Calculated properties

Task: estimate the rev-vdW-DF2 result for the reaction Ru(cymene)(chd)* → Ru(cyclo[CH2CHCHCHCHCH])(cymene)* + H* on Ru(10-15) precovered with 0.6 cymene per nm² (1.69 nm² cell, chd: 1,3-cyclohexadiene, cymene: p-cymene) (remark: this method missed its lab check on clean surfaces' barriers; the barrier may be far too high, as the path may not begin at the reactant's lowest pose; the layer rearranges into a higher form than its reference, and a lower one may exist; the search may have missed a lower arrangement of the layer).
Answer: apparent activation energy relative to the gas-phase reactant -4.60 eV and difference in gas-referenced transition-state energy between the covered and clean surfaces (covered − clean) 0.98 eV

Q: What does r2SCAN+rVV10 give for one Ta adatom on strained Mo(110) (εxx = εyy = +1.5%)?
A: The minimum adatom–Mo distance in the ground-state adsorption geometry is 2.48 Å, the elevation above the unadsorbed surface's outermost atom at the energetically lowest site is 1.85 Å, the Bader charge at the preferred adsorption site is 0.23 e and the magnitude of the Hirshfeld atomic spin population N↑ − N↓ of the adatom at the minimum-energy site is 0.00 μB.

Task: estimate the rev-vdW-DF2 result for Rh substituting for one Co atom at a depth of 0.2 Å in Al/Co-terminated CoAl(110) (remark: this method missed its lab check on pure metals).
Answer: Rh-on-Co substitutional formation energy E_form with chemical potentials from the elemental solids (Co ferromagnetic) -1.13 eV and segregation energy relative to the equivalent site 4.1 Å below the surface (negative if this site is favored) -0.36 eV

Task: estimate the LAK on r2SCAN geometries result for an O atom (bonded to 3 In and 1 Zn; 3.56 Å from the defect) at an O vacancy with one H 3.5 Å away (charge -1; as H on metal; the missing O was bonded to 1 In and 3 Zn; the metals nearest to the vacant site are In at 1.6 Å, Zn at 1.9 Å, Zn at 2.6 Å, Zn at 2.6 Å and Zn at 3.0 Å) in amorphous oxide of In and Zn in the atomic ratio 1:5 (remark: such values missed their lab check; a learned potential made the glass; metals trap two of the electrons, and in HSE06 such forms are almost never as stable as charge +1; includes a lasting rearrangement of the glass).
Answer: ¹⁷O quadrupole coupling C_Q (eQV_zz/h) -1.52 MHz

Task: estimate the r2SCAN on HSE06 geometries result for S on Si's site next to interstitial N in diamond cubic Si in Fd-3m (charge 0, spin 1/2, about Cs symmetry, nucleus: S with 3 Si at 2.30 to 2.34 Å, part of the defect, 2.34 Å from the atom with the most spin) (remark: the cell is far too small for this state).
Answer: e²Qq/h of ³³S 25.2 MHz and atomic spin population (Voronoi partitioning) 0.037 electrons

Task: estimate the r2SCAN result for a free-standing wire, 1.83 nm across and running along [110], of AlRu in Pm-3m, cubic (Al42Ru42 per period, 84 atoms in total) (remark: magnetic here, unlike the bulk, perhaps spuriously; functionals differ widely on its moments).
Answer: maximum atomic magnetic moment 1.57 μB, minimum local magnetic moment (negative if antiparallel to the largest) -1.57 μB and summed site magnetic moments Σm_i per 84-atom cell 0.00 μB

Task: estimate the r2SCAN-D4//ωB97X-D3(BJ) result for the gas-phase abstraction Ru(dmbd)(CO)3 + O → Ru(CH3C(CH2)C(CH2)CH2)(CO)3 + OH (dmbd: 2,3-dimethylbutadiene) (remark: the same calculation in ωB97M-V missed its lab check on transition metals' reaction enthalpies).
Answer: heat of reaction ΔH at 298 K -67.3 kJ/mol

Task: estimate the r2SCAN result for the Y vacancy in cubic O3Y2 in Ia-3, cubic (Y site, CN = 6 (O), d_avg = 2.28 Å, M = 2 μB (q = +1), 1 μB (q = 0)) (remark: such energies were too low in their lab check).
Answer: Eem for electron capture at q = +1 (vertical, if radiative) 3.79 eV

Task: estimate the DD-RSH-CAM result for Mn on Nb's site in ferroelectric LiNbO3 in R3c (remark: this method missed its lab check on levels).
Answer: zero-phonon line (ZPL) for electron capture at q = -1 3.57 eV, lattice relaxation energy for electron capture by the -1 charge state 1.71 eV, average phonon energy for electron capture in charge state -1 87 meV, HR factor S, lower limit (e⁻ capture, charge state -1) 19.7, classical barrier for electron capture by multiphonon emission at a center of charge -1 0.51 eV and free-to-bound emission peak (radiative electron capture, initial q = -1) 1.86 eV

Task: estimate the r2SCAN+rVV10 result for a surface Co atom (bonded to 9 Co, and to O and C of the adsorbate; 0.1 Å above the adsorbate-free surface's top heavy atom; one of 3 alike) beside intact adsorbed W(CO)6 on clean Co(0001) (adsorbed at an areal density of 1.19/nm²) (remark: at best metastable, as a reacted form is lower).
Answer: min. Co-Co bond distance 2.43 Å, largest bond length d(Co–Co) 2.52 Å, bond length between surface Co and adsorbate O 2.22 Å and bond length between surface Co and adsorbate C 2.32 Å

Q: What does PBE0-D3(BJ)/SMD//B3LYP-D4 give for the aqueous TaO(OH)2-OTaO(OH)2 + OH⁻ reaction (Ta–O cleavage, Ta2O5 cluster model) (no extra explicit waters, [etchant] = 1 mol/L, by hydrolysis) (remark: this method missed its lab check; in ωB97M-V/SMD it lies below a neighboring minimum, so is no barrier from that side; includes the metal's uptake of water; the metal may hold too few waters; with so few waters the separated reactants lie too high, so the etchant seems too reactive; forms with a further bridge, which can be much lower, were left out)?
A: The ΔG‡ (Ta–O cleavage, 25 °C, vs. separated reactants) is -59.0 kJ/mol.

Q: What does rev-vdW-DF2 give for an ordered monolayer of the amine C4H11N (R-NH2 → RNH2*, R = butyl) on clean Ni(111) (surface density 4.81 molecules per nm², 1 in each cell) (remark: not checked against measurements; uncertain by about 0.2 μB)?
A: The m_spin(coated FM slab) − m_spin(uncoated FM slab) is -0.2 μB per molecule.